DFT results

[r²SCAN+U+rVV10] CdMn3Br8 (R-3m): minimum Mn–Br interatomic distance = 2.70 Å, minimum Cd–Br interatomic distance = 2.76 Å
[r2SCAN] Ta3In2Se6 (R32, No. 155): minimum Ta–Se interatomic distance = 2.60 Å, minimum In–Se interatomic distance = 2.98 Å
[r2SCAN] GaIn2Y5 (Pbam, No. 55): minimum Y–Ga interatomic distance = 2.98 Å, minimum Y–In interatomic distance = 3.16 Å
[r2SCAN] La12Co6Bi (Im-3): minimum Co–Co interatomic distance = 2.27 Å, minimum La–Co interatomic distance = 2.77 Å, minimum La–Bi interatomic distance = 3.77 Å
[r2SCAN] NiLaSi2 (Cmmm, No. 65): minimum Ni–Si interatomic distance = 2.33 Å, minimum La–Si interatomic distance = 3.13 Å
[r2SCAN] In8NiLa2 (P4/mmm, No. 123): minimum Ni–In interatomic distance = 2.76 Å, minimum In–In interatomic distance = 2.89 Å, minimum La–In interatomic distance = 3.32 Å
[r2SCAN] PdYP (P21/m, No. 11): minimum Pd–P interatomic distance = 2.52 Å, minimum Y–P interatomic distance = 2.81 Å
[r²SCAN+U] KMnS2O8 (C2/m, No. 12): minimum S–O interatomic distance = 1.45 Å, minimum Mn–O interatomic distance = 1.95 Å, minimum K–O interatomic distance = 2.84 Å
[r²SCAN+rVV10] InSAt (P21/c): minimum In–S interatomic distance = 2.49 Å, minimum In–At interatomic distance = 2.78 Å
[r²SCAN+U] RhCuLa2O6 (P-1, No. 2): minimum Cu–O interatomic distance = 1.97 Å, minimum Rh–O interatomic distance = 1.97 Å, minimum La–O interatomic distance = 2.40 Å
[r²SCAN+rVV10] Ba6Po5Se (C2/m, No. 12): minimum Ba–Se interatomic distance = 3.40 Å, minimum Ba–Po interatomic distance = 3.52 Å
[r²SCAN+rVV10] Au3Rb6ICl2 (C2/m, No. 12): minimum Rb–Cl interatomic distance = 3.28 Å, minimum Rb–Au interatomic distance = 3.34 Å, minimum Rb–I interatomic distance = 3.51 Å
[r2SCAN] V3Rh4Pt (Pmma): minimum V–Rh interatomic distance = 2.64 Å, minimum V–Pt interatomic distance = 2.65 Å
[r2SCAN] Zn3Cu (Pmm2, No. 25): minimum Cu–Zn interatomic distance = 2.60 Å, minimum Zn–Zn interatomic distance = 2.63 Å
[r²SCAN+rVV10] Bi2GaCa (P4/mmm, No. 123): minimum Ca–Bi interatomic distance = 3.36 Å, minimum Ga–Bi interatomic distance = 3.36 Å
[r2SCAN] Nd3Pt2 (R-3): minimum Nd–Pt interatomic distance = 2.96 Å
[r2SCAN] AlMnV2 (Immm, No. 71): minimum V–Mn interatomic distance = 2.54 Å, minimum Mn–Al interatomic distance = 2.60 Å
[r2SCAN] Na3LiRu2O6 (C2/m): minimum Ru–O interatomic distance = 1.99 Å, minimum Li–O interatomic distance = 2.15 Å, minimum Na–O interatomic distance = 2.29 Å
[r²SCAN+rVV10] C10H10O2S2 (C2/c, No. 15): minimum C–H interatomic distance = 1.08 Å, minimum C–O interatomic distance = 1.36 Å, minimum C–S interatomic distance = 1.71 Å
[r2SCAN] RbCrUO6(OH)·H2O (P21/c, No. 14): minimum O–H interatomic distance = 0.97 Å, minimum Cr–O interatomic distance = 1.60 Å, minimum U–O interatomic distance = 1.79 Å, minimum Rb–O interatomic distance = 2.93 Å
[r2SCAN] BaPdSnSi2 (I4mm): minimum Pd–Si interatomic distance = 2.48 Å, minimum Sn–Si interatomic distance = 2.78 Å, minimum Ba–Sn interatomic distance = 3.46 Å
[r2SCAN] In3Ag8La (P3m1, No. 156): minimum Ag–Ag interatomic distance = 2.75 Å, minimum Ag–In interatomic distance = 3.12 Å, minimum La–Ag interatomic distance = 3.28 Å
[r2SCAN] InAuPd2 (Pmma, No. 51): minimum Pd–In interatomic distance = 2.72 Å, minimum Pd–Au interatomic distance = 2.81 Å
[r2SCAN] Sn4Co4YGe2 (I-42m, No. 121): minimum Co–Ge interatomic distance = 2.42 Å, minimum Co–Sn interatomic distance = 2.49 Å, minimum Y–Co interatomic distance = 2.94 Å